{"compound": "BaLaTi2O6", "space_group": "P4/mmm", "system": "Y_Ba, on 1 of 4 sublattice sites", "method": "r2SCAN meta-GGA", "density of states within about 0.4 eV of the Fermi level [states/eV per atom]": 0.321}